Simulation summary

compound & symmetry & case & method & remark & result & expt. \\
\hline
Y2Si3N4O3 melilite & - & - & PBE & - & E_form -2.1 eV atom⁻¹ & - \\
NbTi2N3 & P-3m1 & - & PBEsol & - & V/N 10 A^3/atom & - \\
AuAl2 & Fm-3m & on the lattice of AuGa2 & PBE & - & average nearest-neighbor distance 2.687 Å; mean bond length between the Al site and its 4 nearest neighbours 2.687 Å & - \\
Tl4Au6S5 & P31m & - & PBEsol & - & E_form -0.1 eV atom⁻¹ & - \\
ScAlO3 & R3c & - & WC & - & computed direct gap Eg,dir 4.826 eV & - \\
Ni3Pd & Cmmm & -2.4% biaxial strain in the (100) plane & PBEsol & - & maximum distance from Pd to its first-shell neighbors 2.592 Å; lattice strain Δd/d0 of the (100) planes 2.280 % & - \\
ordered In0.5Al0.5N & Cm & Cm order with 54% unlike pairs & PBEsol & - & crystal density 5.496 g/cm³; average nearest-neighbor distance 1.956 Å; a-axis length 10.74 Å; lattice parameter b 6.629 Å; c-axis length 7.859 Å; lattice angle β of the conventional cell 132.8 ° & - \\
NiMoP & P-62m & on the lattice of MnNiP & LDA & - & computed electronic band gap 0.0 eV & unstrained NiMoP (Fe2P type, P-62m): band gap 0 eV (a metal, no gap) \\
ordered AlP0.4As0.6 & I-4m2 & +2% uniaxial strain along [100] & PBEsol & - & lowest q = 0 optical phonon frequency ν_opt (minus sign if imaginary) 75.02 cm^-1; mean high-frequency relative permittivity 9.091; directionally averaged long-wavelength refractive index 3.015 & - \\
Sn2FeMn5 & Amm2 & -1% uniaxial strain along [010] & PBEsol & - & maximum distance from Sn to its first-shell neighbors 2.713 Å; average strain perpendicular to the loading direction 0.283 % & - \\
ordered Mg0.75Cd0.125Zn0.125S & Cmmm & - & LDA & without LO-TO splitting & highest optical phonon frequency at Γ 343 cm^-1 & - \\
ordered VS1.5Te0.5 & P3m1 & - & PBE+D3(BJ) & - & N(E) within ~0.2 eV of EF 0.610 states/eV per atom; spin polarisation in the vicinity of the Fermi level -45.05 %; maximum atom-resolved spin moment 0.661 μ_B & - \\